## fcc Cu(111)–C40 NbSi2(0001) contact, listed from the bottom up, matched at 4:1 surface cells, strained by up to 2.7%, each crystal's close-packed rows turned from the last one's by 28°
r²SCAN results
remark: this method missed its lab check; an idealized interface; it has moments that may be an artifact
Wad of the Cu/NbSi2 interface with Cu below: 3.26 J m-2

## Cu(111)/Pt2Si(112) heterointerface (fcc Cu, I4/mmm Pt2Si), listed from the bottom up, matched at 16:4 surface cells, strained by up to 2.4%, each crystal's close-packed rows turned from the last one's by 10°
PBEsol results
remark: the same calculation in r2SCAN missed its lab check; an idealized interface
Wad of the Cu/Pt2Si interface with Cu below: 2.68 J m-2

## the fcc Cu(111) / fcc Rh(111) junction, listed from the bottom up, matched at 16:13 surface cells, strained by up to 2.2%, each crystal's close-packed rows turned from the last one's by 14°
r²SCAN results
remark: this method missed its lab check; an idealized interface; it has moments that may be an artifact
work of adhesion between lower copper and upper rhodium: 3.35 J m-2

## fcc Rh(111)–C40 NbSi2(0001) contact, listed from the bottom up, matched at 3:1 surface cells, strained by up to 1.5%, close-packed rows parallel
PBEsol results
remark: the same calculation in r2SCAN missed its lab check; an idealized interface
Wad of the Rh/NbSi2 interface with Rh below: 5.31 J m-2